InSnSe2 (I4mm, #107) by r²SCAN+rVV10 => states at the Fermi level per eV per atom of its element (In 5s) 0.21, states at the Fermi level per eV per atom of its element (In 5p) 0.10, states at the Fermi level per eV per atom of its element (Sn 5s) 0.16, states at the Fermi level per eV per atom of its element (Sn 5p) 0.15, states at the Fermi level per eV per atom of its element (Se 4p) 0.23
CoCrTe6 (R-3, #148) by r²SCAN => states at the Fermi level per eV per atom of its element (Co 3d) 0.40, states at the Fermi level per eV per atom of its element (Cr 3d) 0.30, states at the Fermi level per eV per atom of its element (Te 5s) 0.019, states at the Fermi level per eV per atom of its element (Te 5p) 0.34
Sc5Cu4Zn (P4/mmm) by r²SCAN => states at the Fermi level per eV per atom of its element (Sc 3d) 0.81, states at the Fermi level per eV per atom of its element (Cu 3d) 0.11, states at the Fermi level per eV per atom of its element (Zn 3d) 0.014
CoGaGe (Pnma, #62) by r²SCAN => states at the Fermi level per eV per atom of its element (Co 3d) 1.08, states at the Fermi level per eV per atom of its element (Ga 4s) 0.077, states at the Fermi level per eV per atom of its element (Ga 4p) 0.25, states at the Fermi level per eV per atom of its element (Ge 4s) 0.076, states at the Fermi level per eV per atom of its element (Ge 4p) 0.30
VCoNi2 (P4/mmm, #123) by r²SCAN => states at the Fermi level per eV per atom of its element (V 3d) 0.97, states at the Fermi level per eV per atom of its element (Co 3d) 0.48, states at the Fermi level per eV per atom of its element (Ni 3d) 0.41
CsCl-type SmCd (Pm-3m, #221) by r²SCAN => states at the Fermi level per eV per atom of its element (Sm 5d) 1.45, states at the Fermi level per eV per atom of its element (Cd 4d) 0.016
K2U2HfSe6 (C2/m, #12) by r²SCAN+rVV10 => states at the Fermi level per eV per atom of its element (U 6d) 0.019, states at the Fermi level per eV per atom of its element (U 5f) 0.19, states at the Fermi level per eV per atom of its element (Hf 5d) 0.022, states at the Fermi level per eV per atom of its element (Se 4p) 0.010
CuPdS6 (P-1, #2) by r²SCAN+rVV10 => states at the Fermi level per eV per atom of its element (Cu 3d) 0.31, states at the Fermi level per eV per atom of its element (Pd 4d) 0.17, states at the Fermi level per eV per atom of its element (S 3p) 0.22
Pd4Cu2Au3 (C2/m, #12) by r²SCAN => states at the Fermi level per eV per atom of its element (Pd 4d) 0.54, states at the Fermi level per eV per atom of its element (Cu 3d) 0.10, states at the Fermi level per eV per atom of its element (Au 5d) 0.095
La2GaSn2 (C2/m, #12) by r²SCAN => states at the Fermi level per eV per atom of its element (La 5d) 0.24, states at the Fermi level per eV per atom of its element (La 4f) 0.033, states at the Fermi level per eV per atom of its element (Ga 4s) 0.009, states at the Fermi level per eV per atom of its element (Ga 4p) 0.052, states at the Fermi level per eV per atom of its element (Sn 5s) 0.006, states at the Fermi level per eV per atom of its element (Sn 5p) 0.10
Ca2Cu2Ag (P4/mbm, #127) by r²SCAN => states at the Fermi level per eV per atom of its element (Ca 3d) 0.38, states at the Fermi level per eV per atom of its element (Cu 3d) 0.053, states at the Fermi level per eV per atom of its element (Ag 4d) 0.036
Yb2W2C3 (C2/m) by r²SCAN => states at the Fermi level per eV per atom of its element (Yb 5d) 0.22, states at the Fermi level per eV per atom of its element (Yb 4f) 2.84, states at the Fermi level per eV per atom of its element (W 5d) 0.34, states at the Fermi level per eV per atom of its element (C 2p) 0.10